DFT results

ωB97M-V/SMD//B3LYP-D4 with no outer waters run on [Ce(C10H12N2O8)(H2O)2] in aqueous solution, distorted dodecahedral, singlet, ligand bound by 2 amine N and 4 carboxyl O; ligand, in any protonation state: ethylenediaminetetraacetate finished: Ce IAO atomic charge = 1.34 e, intrinsic atomic orbital charge on the ethylenediaminetetraacetate ligand = -1.75 e, mean IAO partial charge on the H₂O ligands = 0.20 e, partial charge on the most positive H atom from intrinsic atomic orbital analysis = 0.435 e